Calculated properties

Crystal & Case & Theory & Remark & BE(W 4f7/2) relative to the Fermi edge with single-line experimental calibration [eV] & W 4f7/2 CLS relative to the substrate component [eV] \\
\hline
clean W(110) & surface W atom (bonded to 10 W, and to B and Cl of the adsorbate; level with the adsorbate-free surface's top heavy atom; one of 2 alike) beside the adsorbed product of the step BCl3 → BCl2* + Cl*, adsorbed at an areal density of 0.88/nm² & PBEsol ΔSCF on r2SCAN+rVV10 geometries & its lab check passed, but had no case like this; the product may have lower forms & 31.28 & -0.11 \\